Computed values

Calculations on LaCrO3 (space group R-3c, rhombohedral) with LDA (remark: doubtful: the result may have an error that comes from the set-up or the analysis) yield a largest spin moment on one atom of 2.151 μB. As measured, LaCrO3 (perovskite, Pnma) has an ordered moment of 2.8 μB (for Cr).
With r2SCAN0, we obtain for C8H4Cr2S8P2 (space group Cmce, orthorhombic) a calculated smallest direct gap of 2.877 eV.
With GGA-PBEsol, we obtain for Ga2Se2Te (space group I41md) (+1.5% biaxial strain in the (001) plane) a hole mass (harmonic mean over directions) of 0.397 m_e, an energy relative to the unstrained cell of 2.061 meV/atom and a mean in-plane stress, positive in tension of 0.854 GPa.
Calculations on Al4InGaP4As2 (space group Cm, monoclinic) (+3% uniaxial strain along [001]) with HSE06 yield a calculated smallest direct gap of 2.323 eV.
With r²SCAN, we obtain for W2PtAl3 (space group R-3m, rhombohedral) a density of 12.19 g/cm³, a mean distance to the nearest neighbour of 2.550 Å, a lattice constant a of 5.085 Å, a lattice constant c of 11.75 Å and a mean distance from the W site to its 16 nearest neighbours of 2.960 Å.
Calculations on PdNiCu3 (space group C2/c, monoclinic) with r2SCAN+rVV10 yield a calculated band gap of 0.00 eV.
Calculations on MgHg2SSe2 (space group P3m1, trigonal) with MS-PBEl yield an energy of formation of -0.38 eV per atom.
Calculations on GaAl4As4Sb (space group Imm2, orthorhombic) (+0.75% biaxial strain in the (001) plane) with r²SCAN yield a hole mass (harmonic mean over directions) of 0.245 m_e, an energy relative to the unstrained cell of 0.916 meV/atom and a mean in-plane stress, positive in tension of 0.827 GPa.
Calculations on AlGaS3 (space group R3m, rhombohedral) with r2SCAN+D3(BJ) yield a volume of 18.4 Å³ per atom.
With optPBE-vdW, we obtain for Zr3Hf2TiGe2P (space group Amm2, orthorhombic) (Amm2 order with 33% unlike pairs) (remark: doubtful: it includes the strain energy of another functional's geometry) an energy of formation of -0.84 eV per atom.
With HSE06+BSE, we obtain for SrTa2O6 (space group P4/mmm, tetragonal) a median energy of the optical transitions of 6.560 eV.
Calculations on LiMgPtBi (space group F-43m, cubic) with BLYP yield a lowest optical phonon at the zone centre (negative if imaginary) of 59.44 cm⁻¹.